DFT results

Q: What does HSE06 with spin–orbit coupling give for holes in tetragonal B1 Cu1 S2 (space group I-42d)?
A: The Seebeck coefficient at 600 K (doping 1e+18 per cm³) is 666 μV/K, the Seebeck coefficient at 600 K (doping 1e+19 per cm³) is 470 μV/K, the Seebeck coefficient at 600 K (doping 1e+20 per cm³) is 290 μV/K and the Seebeck coefficient at 600 K (doping 1e+21 per cm³) is 156 μV/K.

Task: estimate the HSE06 with spin–orbit coupling result for holes in trigonal Ga5 O14 Ti1 Y3 (space group P321).
Answer: Seebeck coefficient at 600 K (doping 1e+18 per cm³) 743 μV/K, Seebeck coefficient at 600 K (doping 1e+19 per cm³) 545 μV/K, Seebeck coefficient at 600 K (doping 1e+20 per cm³) 347 μV/K and Seebeck coefficient at 600 K (doping 1e+21 per cm³) 160 μV/K

Q: What does r²SCAN with spin–orbit coupling give for holes in monoclinic Ba1 P3 (space group C2/m) (remark: The undoped crystal's own electrons and holes change the coefficient by 10 μV/K or more up to 10¹⁸ per cm³ at 600 K and up to 10¹⁹ at 900 K, and the second set's often at heavier doping and lower temperature too. Those values, of which some even have their sign reversed, hang on the gap, and on giving electrons and holes the same relaxation time. r2SCAN usually makes a gap too narrow. HSE06 gives these bands a gap of 1.16 eV)?
A: The Seebeck coefficient at 600 K (doping 1e+18 per cm³) is 694 μV/K, the Seebeck coefficient at 600 K (doping 1e+19 per cm³) is 515 μV/K, the Seebeck coefficient at 600 K (doping 1e+20 per cm³) is 321 μV/K and the Seebeck coefficient at 600 K (doping 1e+21 per cm³) is 146 μV/K.

Q: What does r²SCAN with spin–orbit coupling give for holes in rhombohedral Cl12 Co1 Sc7 (space group R-3) (remark: The undoped crystal's own electrons and holes change the coefficient by 10 μV/K or more up to 10¹⁹ per cm³ at 300 K, up to 10²¹ at 600 K and up to 10²¹ at 900 K, and the second set's often at heavier doping and lower temperature too. Those values hang on the gap, and on giving electrons and holes the same relaxation time. r2SCAN usually makes a gap too narrow. HSE06 gives these bands a gap of 0.65 eV)?
A: The Seebeck coefficient at 600 K (doping 1e+18 per cm³) is 212 μV/K, the Seebeck coefficient at 600 K (doping 1e+19 per cm³) is 213 μV/K, the Seebeck coefficient at 600 K (doping 1e+20 per cm³) is 223 μV/K and the Seebeck coefficient at 600 K (doping 1e+21 per cm³) is 178 μV/K.

Q: What does HSE06 with spin–orbit coupling give for electrons in CaBe2P2 (space group P-3m1)?
A: The Seebeck coefficient at 600 K (doping 1e+18 per cm³) is -677 μV/K, the Seebeck coefficient at 600 K (doping 1e+19 per cm³) is -479 μV/K, the Seebeck coefficient at 600 K (doping 1e+20 per cm³) is -282 μV/K and the Seebeck coefficient at 600 K (doping 1e+21 per cm³) is -98 μV/K.

Q: What does HSE06 with spin–orbit coupling give for electrons in CaLa2Te4 (space group I-42d)?
A: The Seebeck coefficient at 600 K (doping 1e+18 per cm³) is -569 μV/K, the Seebeck coefficient at 600 K (doping 1e+19 per cm³) is -378 μV/K, the Seebeck coefficient at 600 K (doping 1e+20 per cm³) is -227 μV/K and the Seebeck coefficient at 600 K (doping 1e+21 per cm³) is -104 μV/K.

Task: estimate the HSE06 with spin–orbit coupling result for electrons in Ag4TeO5 (space group I4/m).
Answer: Seebeck coefficient at 600 K (doping 1e+18 per cm³) -491 μV/K, Seebeck coefficient at 600 K (doping 1e+19 per cm³) -296 μV/K and Seebeck coefficient at 600 K (doping 1e+20 per cm³) -124 μV/K

Task: estimate the HSE06 with spin–orbit coupling result for electrons in monoclinic Bi3 S6 Sb1 (space group P21/m).
Answer: Seebeck coefficient at 600 K (doping 1e+18 per cm³) -536 μV/K, Seebeck coefficient at 600 K (doping 1e+19 per cm³) -339 μV/K, Seebeck coefficient at 600 K (doping 1e+20 per cm³) -152 μV/K and Seebeck coefficient at 600 K (doping 1e+21 per cm³) -47 μV/K

Q: What does r²SCAN with spin–orbit coupling give for electrons in orthorhombic germanium diselenide (space group Fdd2)?
A: The Seebeck coefficient at 600 K (doping 1e+18 per cm³) is -654 μV/K, the Seebeck coefficient at 600 K (doping 1e+19 per cm³) is -455 μV/K, the Seebeck coefficient at 600 K (doping 1e+20 per cm³) is -256 μV/K and the Seebeck coefficient at 600 K (doping 1e+21 per cm³) is -71 μV/K.

Q: What does HSE06 with spin–orbit coupling give for holes in cubic ordered GaSb0.25As0.75 (space group P-43m)?
A: The Seebeck coefficient at 600 K (doping 1e+18 per cm³) is 517 μV/K, the Seebeck coefficient at 600 K (doping 1e+19 per cm³) is 322 μV/K, the Seebeck coefficient at 600 K (doping 1e+20 per cm³) is 152 μV/K and the Seebeck coefficient at 600 K (doping 1e+21 per cm³) is 60 μV/K.

Task: estimate the HSE06 with spin–orbit coupling result for holes in cubic Bi1 Na3 O3 (space group I-43m) (remark: The holes are so heavy that they may hop rather than move in bands, which the calculation assumes).
Answer: Seebeck coefficient at 600 K (doping 1e+18 per cm³) 840 μV/K, Seebeck coefficient at 600 K (doping 1e+19 per cm³) 642 μV/K, Seebeck coefficient at 600 K (doping 1e+20 per cm³) 443 μV/K and Seebeck coefficient at 600 K (doping 1e+21 per cm³) 240 μV/K

Task: estimate the r²SCAN with spin–orbit coupling result for electrons in tetragonal Cd2 P4 Si1 Sn1 (space group I-4).
Answer: Seebeck coefficient at 600 K (doping 1e+18 per cm³) -458 μV/K, Seebeck coefficient at 600 K (doping 1e+19 per cm³) -282 μV/K, Seebeck coefficient at 600 K (doping 1e+20 per cm³) -160 μV/K and Seebeck coefficient at 600 K (doping 1e+21 per cm³) -81 μV/K

Task: estimate the r²SCAN with spin–orbit coupling result for electrons in tetragonal Ca1 Cu2 F8 (space group I422).
Answer: Seebeck coefficient at 600 K (doping 1e+18 per cm³) -810 μV/K, Seebeck coefficient at 600 K (doping 1e+19 per cm³) -612 μV/K, Seebeck coefficient at 600 K (doping 1e+20 per cm³) -414 μV/K and Seebeck coefficient at 600 K (doping 1e+21 per cm³) -218 μV/K

Task: estimate the HSE06 with spin–orbit coupling result for electrons in monoclinic Ag1 Cd1 In1 Se3 (space group Cm).
Answer: Seebeck coefficient at 600 K (doping 1e+18 per cm³) -293 μV/K and Seebeck coefficient at 600 K (doping 1e+19 per cm³) -126 μV/K

Q: What does HSE06 with spin–orbit coupling give for electrons in orthorhombic B3 Ca4 K1 O9 (space group Ama2)?
A: The Seebeck coefficient at 600 K (doping 1e+18 per cm³) is -502 μV/K, the Seebeck coefficient at 600 K (doping 1e+19 per cm³) is -306 μV/K and the Seebeck coefficient at 600 K (doping 1e+20 per cm³) is -132 μV/K.

Q: What does HSE06 with spin–orbit coupling give for holes in rhombohedral B2 O6 Sr1 Ti1 (space group R-3)?
A: The Seebeck coefficient at 600 K (doping 1e+18 per cm³) is 805 μV/K, the Seebeck coefficient at 600 K (doping 1e+19 per cm³) is 607 μV/K, the Seebeck coefficient at 600 K (doping 1e+20 per cm³) is 409 μV/K and the Seebeck coefficient at 600 K (doping 1e+21 per cm³) is 217 μV/K.

Q: What does HSE06 with spin–orbit coupling give for holes in hexagonal Se1 Te2 (space group P63mc)?
A: The Seebeck coefficient at 600 K (doping 1e+18 per cm³) is 186 μV/K, the Seebeck coefficient at 600 K (doping 1e+19 per cm³) is 485 μV/K, the Seebeck coefficient at 600 K (doping 1e+20 per cm³) is 308 μV/K and the Seebeck coefficient at 600 K (doping 1e+21 per cm³) is 127 μV/K.

Q: What does HSE06 with spin–orbit coupling give for electrons in Ba2(NO3)(OH)3 (space group P-62m) (remark: The electrons are so heavy that they may hop rather than move in bands, which the calculation assumes)?
A: The Seebeck coefficient at 600 K (doping 1e+18 per cm³) is -761 μV/K, the Seebeck coefficient at 600 K (doping 1e+19 per cm³) is -563 μV/K, the Seebeck coefficient at 600 K (doping 1e+20 per cm³) is -366 μV/K and the Seebeck coefficient at 600 K (doping 1e+21 per cm³) is -173 μV/K.

Q: What does HSE06 with spin–orbit coupling give for electrons in monoclinic Ag1 As1 S3 Zn1 (space group Cc)?
A: The Seebeck coefficient at 600 K (doping 1e+18 per cm³) is -685 μV/K, the Seebeck coefficient at 600 K (doping 1e+19 per cm³) is -488 μV/K, the Seebeck coefficient at 600 K (doping 1e+20 per cm³) is -298 μV/K and the Seebeck coefficient at 600 K (doping 1e+21 per cm³) is -133 μV/K.

Q: What does HSE06 with spin–orbit coupling give for electrons in monoclinic Ag2 Bi1 La1 S4 (space group P2/m)?
A: The Seebeck coefficient at 600 K (doping 1e+18 per cm³) is -560 μV/K, the Seebeck coefficient at 600 K (doping 1e+19 per cm³) is -364 μV/K, the Seebeck coefficient at 600 K (doping 1e+20 per cm³) is -182 μV/K and the Seebeck coefficient at 600 K (doping 1e+21 per cm³) is -47 μV/K.

Q: What does HSE06 with spin–orbit coupling give for holes in hexagonal Ge3 La1 Ti1 (space group P63/mmc)?
A: The Seebeck coefficient at 600 K (doping 1e+18 per cm³) is -14 μV/K, the Seebeck coefficient at 600 K (doping 1e+19 per cm³) is -13 μV/K, the Seebeck coefficient at 600 K (doping 1e+20 per cm³) is -13 μV/K and the Seebeck coefficient at 600 K (doping 1e+21 per cm³) is -4 μV/K.

Q: What does HSE06 with spin–orbit coupling give for electrons in triclinic O12 Ti3 Y4 (space group P-1) (remark: The electrons are so heavy that they may hop rather than move in bands, which the calculation assumes)?
A: The Seebeck coefficient at 600 K (doping 1e+18 per cm³) is -754 μV/K, the Seebeck coefficient at 600 K (doping 1e+19 per cm³) is -556 μV/K, the Seebeck coefficient at 600 K (doping 1e+20 per cm³) is -357 μV/K and the Seebeck coefficient at 600 K (doping 1e+21 per cm³) is -155 μV/K.

Task: estimate the HSE06 with spin–orbit coupling result for electrons in tetragonal Ge2 Hf1 O8 Zr1 (space group I-4m2).
Answer: Seebeck coefficient at 600 K (doping 1e+18 per cm³) -508 μV/K, Seebeck coefficient at 600 K (doping 1e+19 per cm³) -312 μV/K, Seebeck coefficient at 600 K (doping 1e+20 per cm³) -139 μV/K and Seebeck coefficient at 600 K (doping 1e+21 per cm³) -72 μV/K

Q: What does r²SCAN with spin–orbit coupling give for electrons in β-La2WO6 (space group P212121) (remark: The electrons are so heavy that they may hop rather than move in bands, which the calculation assumes)?
A: The Seebeck coefficient at 600 K (doping 1e+18 per cm³) is -754 μV/K, the Seebeck coefficient at 600 K (doping 1e+19 per cm³) is -555 μV/K, the Seebeck coefficient at 600 K (doping 1e+20 per cm³) is -357 μV/K and the Seebeck coefficient at 600 K (doping 1e+21 per cm³) is -155 μV/K.

Q: What does HSE06 with spin–orbit coupling give for electrons in tetragonal Ba1 Bi1 F1 Mg1 (space group P4/nmm)?
A: The Seebeck coefficient at 600 K (doping 1e+18 per cm³) is -474 μV/K, the Seebeck coefficient at 600 K (doping 1e+19 per cm³) is -281 μV/K, the Seebeck coefficient at 600 K (doping 1e+20 per cm³) is -124 μV/K and the Seebeck coefficient at 600 K (doping 1e+21 per cm³) is -68 μV/K.

Q: What does r²SCAN with spin–orbit coupling give for holes in monoclinic ordered PtSe0.5S1.5 (space group C2/m) (remark: The undoped crystal's own electrons and holes change the coefficient by 10 μV/K or more up to 10¹⁹ per cm³ at 900 K, and the second set's often at heavier doping and lower temperature too. Those values, of which some even have their sign reversed, hang on the gap, and on giving electrons and holes the same relaxation time. r2SCAN usually makes a gap too narrow. HSE06 gives these bands a gap of 1.45 eV)?
A: The Seebeck coefficient at 600 K (doping 1e+18 per cm³) is 744 μV/K, the Seebeck coefficient at 600 K (doping 1e+19 per cm³) is 550 μV/K, the Seebeck coefficient at 600 K (doping 1e+20 per cm³) is 352 μV/K and the Seebeck coefficient at 600 K (doping 1e+21 per cm³) is 158 μV/K.

Task: estimate the HSE06 with spin–orbit coupling result for electrons in rhombohedral F6 Pb1 Zn1 (space group R-3).
Answer: Seebeck coefficient at 600 K (doping 1e+18 per cm³) -528 μV/K, Seebeck coefficient at 600 K (doping 1e+19 per cm³) -331 μV/K, Seebeck coefficient at 600 K (doping 1e+20 per cm³) -150 μV/K and Seebeck coefficient at 600 K (doping 1e+21 per cm³) -42 μV/K

Task: estimate the r²SCAN with spin–orbit coupling result for electrons in monoclinic Ba2 O5 Y2 (space group C2/m).
Answer: Seebeck coefficient at 600 K (doping 1e+18 per cm³) -604 μV/K, Seebeck coefficient at 600 K (doping 1e+19 per cm³) -406 μV/K, Seebeck coefficient at 600 K (doping 1e+20 per cm³) -216 μV/K and Seebeck coefficient at 600 K (doping 1e+21 per cm³) -73 μV/K

Task: estimate the r²SCAN with spin–orbit coupling result for holes in rhombohedral ordered Hg0.5Cd0.5O (space group R-3m) (remark: The undoped crystal's own electrons and holes change the coefficient by 10 μV/K or more up to 10¹⁹ per cm³ at 900 K, and the second set's often at heavier doping and lower temperature too. Those values hang on the gap, and on giving electrons and holes the same relaxation time. r2SCAN usually makes a gap too narrow. HSE06 gives these bands a gap of 1.96 eV).
Answer: Seebeck coefficient at 600 K (doping 1e+18 per cm³) 804 μV/K, Seebeck coefficient at 600 K (doping 1e+19 per cm³) 607 μV/K, Seebeck coefficient at 600 K (doping 1e+20 per cm³) 409 μV/K and Seebeck coefficient at 600 K (doping 1e+21 per cm³) 213 μV/K

Q: What does r²SCAN with spin–orbit coupling give for electrons in tetragonal Ca1 O9 Ti4 (space group P4/n)?
A: The Seebeck coefficient at 600 K (doping 1e+18 per cm³) is -686 μV/K, the Seebeck coefficient at 600 K (doping 1e+19 per cm³) is -488 μV/K, the Seebeck coefficient at 600 K (doping 1e+20 per cm³) is -290 μV/K and the Seebeck coefficient at 600 K (doping 1e+21 per cm³) is -101 μV/K.

Task: estimate the r²SCAN with spin–orbit coupling result for holes in GaF2 (space group C2/c).
Answer: Seebeck coefficient at 600 K (doping 1e+18 per cm³) 692 μV/K, Seebeck coefficient at 600 K (doping 1e+19 per cm³) 493 μV/K, Seebeck coefficient at 600 K (doping 1e+20 per cm³) 297 μV/K and Seebeck coefficient at 600 K (doping 1e+21 per cm³) 112 μV/K

Q: What does r²SCAN with spin–orbit coupling give for electrons in tetragonal Al1 Ga1 Se4 Zn1 (space group I-4)?
A: The Seebeck coefficient at 600 K (doping 1e+18 per cm³) is -388 μV/K, the Seebeck coefficient at 600 K (doping 1e+19 per cm³) is -204 μV/K and the Seebeck coefficient at 600 K (doping 1e+20 per cm³) is -104 μV/K.